First-principles data

Compound; Symmetry; Theory; Formation energy [eV per atom]
ErRh₃Si₂; P6₃/mmc, no. 194; r²SCAN; -1.12
Ba3HfSn2O9; P4/mmm; r²SCAN; -2.87